Computed values

r2SCAN+rVV10 run on bare, distorted (100) surface of cubic TaN, surface Ta atom (bonded to 5 N, and to O of the adsorbate; 0.7 Å below the adsorbate-free surface's top heavy atom) beside intact adsorbed H2O, coverage 0.65 per nm² (remark: the thin slab distorts; the surface is metastable, as it has a lower form; at best metastable, as a reacted form is lower) finished: shortest bond length Ta-N = 2.21 Å, longest bond length Ta-N = 2.29 Å, bond length Ta-O (to the adsorbate) = 2.26 Å